Task: estimate the r2SCAN + defect scattering theory result for off-center B on Ag's site in Ag (Fm-3m).
Answer: residual resistivity in the dilute limit 6.39 μΩ cm per at.%

Task: estimate the ωB97M-V//r2SCAN+rVV10 result for WF₆ at the β-Si₃N₄(0001) surface with F and NH densities of 6.0 and 6.0 per nm² (not dissociated, surface concentration 0.67E14 cm-2) (remark: not checked against measurements).
Answer: adsorption energy (negative if bound) -0.36 eV

Q: What does TASK on r2SCAN+rVV10 geometries give for the short-circuited TiN(111)/Pca2_1-Hf₀.₅Zr₀.₅O₂(001)/TiN(111) heterostructure with each electrode terminated by its Ti plane (8 cation planes thick, ordered alloy, rock-salt TiN strained to fit the film, abrupt single-domain model, polarization counted from cubic fluorite, with 1/2 O added for each outermost cation at its top interface) (remark: not checked against measurements; such voltages were far off in lab checks, mostly with the wrong sign)?
A: The built-in voltage (top electron barrier minus bottom, at zero displacement field) is -0.22 V.

Q: What does hybrid DFT (HSE06) give for a Cr_Ga center in hexagonal GaN (charge +1, spin 1, about C3v symmetry, nucleus: Ga with 4 N at 1.93 to 1.99 Å, 3.2 Å from the atom with the most spin, mean of 6 alike) (remark: the isotropic part lacks core polarization)?
A: The principal ⁶⁹Ga hyperfine value (smallest in size) is 23.2 MHz, the principal ⁶⁹Ga hyperfine value (middle in size) is 23.3 MHz and the principal ⁶⁹Ga hyperfine value (largest in size) is 28.2 MHz.

Q: What does DD-RSH-CAM give for a Pdᵢ center in monoclinic ZrO₂?
A: The distance from the Pd atom to its nearest neighbour, O (charge +4) is 1.95 Å, the distance from the Pd atom to its nearest neighbour, O (charge +2) is 1.97 Å, the distance from the Pd atom to its nearest neighbour, O (charge +1) is 2.10 Å and the distance from the Pd atom to its nearest neighbour, O (charge 0) is 2.08 Å.

Task: estimate the DFT (r2SCAN) result for interstitial H next to interstitial N in 4H-SiC (P63mc) (4H polytype, charge 0, Cs symmetry, local vibrational mode: the 4th highest of 8, a bend or wag of H across its bond to C).
Answer: harmonic wavenumber 1122 cm-1 and harmonic wavenumber (¹³C in place of ¹²C at a C 1.09 Å from the defect's H) 1115 cm-1

Task: estimate the ωB97M-V//ωB97X-D3(BJ) result for the gas-phase dissociation AlMe2(NEtMe)⁺ → AlMe2 + NEtMe⁺ (rearranged) (remark: not checked against measurements).
Answer: dissociation energy at 0 K 1.72 eV

Q: What does HSE06 on r2SCAN geometries give for an O atom (bonded to 1 In and 3 Zn; 3.70 Å from the defect) at an O vacancy holding one H (charge -1; as H on metal; the missing O was bonded to 2 In and 1 Ga; nearest metals Zn at 1.7 Å, In at 2.0 Å, In at 2.5 Å, Zn at 3.0 Å and Ga at 3.5 Å) in amorphous InGaZnO₄ cooled from the melt at 270 K/ps (remark: such values missed their lab check; a learned potential made the glass; it may ionize in a larger cell; metals trap two of the electrons, and in HSE06 such forms are almost never as stable as charge +1)?
A: The quadrupole coupling C_Q of ¹⁷O is 2.61 MHz.

Task: estimate the LAK + Landauer transport result for the Σ11 (441)/(-2-25)[1-10] asymmetric tilt grain boundary in fcc Cu (remark: the same calculation in r2SCAN missed its lab check; a lower structure may exist; may depend on the cell's size; the boundary changed form in its last relaxation).
Answer: specific resistance 0.169 fΩ m², mean electron reflection probability (incident from the (441) grain) 17.3 %, mean electron reflection probability (incident from the (-2-25) grain) 15.1 % and Landauer conductance per area 0.9605 ×10¹⁵ S/m²

Q: What does optB88-vdW//r2SCAN+rVV10 give for tricarbonyl(trimethylenemethane)ruthenium adsorbed on a full inhibitor layer of 1,2,4-triazole (bound by triazole → C2H2N3* + ½ H2; 5.6 per nm²), less one molecule per cell, on bare TiN(100) (1.78 nm² cell) (remark: not checked against measurements)?
A: The molecular adsorption energy (negative if bound) is -1.02 eV.

Q: What does r2SCAN+rVV10 give for fluorinated monoclinic-phase HfO₂(1̄11) in a rearranged configuration carrying F, with O atoms replaced at an areal density of 3.1 nm⁻², each by 2 F (A = 1.31 nm² per surface cell) (remark: a rebuilt layer, which a real surface needn't reach; from a provisional projection)?
A: The mean F-Hf ICOHP (added F bonded to 2 Hf) is -4.32 eV and the mean F-Hf bond order ICOBI (added F bonded to 2 Hf) is 0.44.

Q: What does PBE0-D3(BJ)/SMD//B3LYP-D4 give for Si–Cl scission by aqueous HF₂⁻ in Si(OSiH₃)₃-Cl (cluster model for residual chlorine in SiO₂) (3 additional explicit water molecules, 1 M etchant, associative mechanism) (remark: this method missed its lab check)?
A: The Gibbs energy barrier at 25 °C (largest rise from the reactants or any minimum reached first) is 51.0 kJ/mol and the log10 of the Eyring rate per bond in s⁻¹ (25 °C, 1 mol/L of etchant) is 3.9.